DFT results

Task: estimate the r²SCAN+D3(BJ) result for tetragonal YFr3F6 in #87 (remark: doubtful: it includes the strain energy of another functional's geometry).
Answer: ΔH_f -3.55 eV/atom

Task: estimate the HSE06 result for trigonal Al3Cu2Ti3 in #156 (remark: doubtful: it includes the strain energy of another functional's geometry).
Answer: ΔH_f -0.18 eV/atom

Q: What does PET-OMat-S (machine-learned potential) give for trigonal Ag2CaTe2 in #164?
A: The ΔH_f is -0.70 eV/atom.

Q: What does SevenNet-0 (machine-learned potential) give for cubic TcLiF6 in #225?
A: The ΔH_f is -2.29 eV/atom.